Crystal  Symmetry  System  Method  Remark  Result
Rh5Ni4  I4/mmm  -  r²SCAN+rVV10  -  density of states within about 0.2 eV of the Fermi energy 1.066 states/eV per atom; spin polarisation near the Fermi level -10.77 %; maximum site-projected spin moment 0.930 μB
Au2CuSc3Zn3  P-62m, No. 189  -  HSE06  -  density of states within about 0.2 eV of the Fermi energy 0.476 states/eV per atom
Cu2PdTi2Zn2  R-3m, No. 166  -  HSE06  -  density of states within about 0.2 eV of the Fermi energy 0.293 states/eV per atom; spin polarisation near the Fermi level -9.38 %; maximum site-projected spin moment 0.519 μB
BCa2Rh6(111) surface  Fm-3m, No. 225  18.7 Å film  BEEF-vdW  -  density of states within about 0.2 eV of the Fermi energy 0.778 states/eV per atom
As2Ir2Sr(100) surface  I4/mmm, No. 139  8.1 Å film  r2SCAN  -  density of states within about 0.2 eV of the Fermi energy 0.302 states/eV per atom
As3Y2Zr(100) surface  I4/mmm, No. 139  8.0 Å film  mBEEF  -  density of states within about 0.2 eV of the Fermi energy 0.315 states/eV per atom
AsHfSbZr(11-20) surface  P-6m2, No. 187  9.7 Å film  r²SCAN+SOC  -  density of states within about 0.2 eV of the Fermi energy 0.448 states/eV per atom
BaCa4Sr8(100) surface  I4/m, No. 87  7.4 Å film  r2SCAN  -  density of states within about 0.2 eV of the Fermi energy 1.286 states/eV per atom
C4NZr5(010) surface  Immm, No. 71  9.3 Å film  SG4  -  density of states within about 0.2 eV of the Fermi energy 0.236 states/eV per atom
IrMg5Pd4  P4/mmm, No. 123  -  BEEF-vdW  -  density of states within about 0.2 eV of the Fermi energy 0.294 states/eV per atom
Mg2ScZn(100) surface  I4/mmm, No. 139  4.5 Å film  r²SCAN+D3(BJ)  -  density of states within about 0.2 eV of the Fermi energy 0.579 states/eV per atom
HfPo  P63/mmc, No. 194  -  r2SCAN  -  density of states within about 0.2 eV of the Fermi energy 0.323 states/eV per atom
Bi2La2PSc2(100) surface  I4/mmm, No. 139  9.7 Å film  PBEsol  -  density of states within about 0.2 eV of the Fermi energy 1.153 states/eV per atom
Ta2C (ditantalum carbide)  P-31m, No. 162  (10-11) surface plane, 10.1 Å film  PBEsol  -  density of states within about 0.2 eV of the Fermi energy 0.501 states/eV per atom
HfMn2(10-10) surface  P63/mmc, No. 194  12.6 Å film  r2SCAN  doubtful: the cell isn't fully relaxed  density of states within about 0.2 eV of the Fermi energy 0.900 states/eV per atom; spin polarisation near the Fermi level 0.30 %; maximum site-projected spin moment 3.863 μB
CaRhSi  P4/nmm  (101) surface, 14.0 Å film  PBEsol  -  density of states within about 0.2 eV of the Fermi energy 0.607 states/eV per atom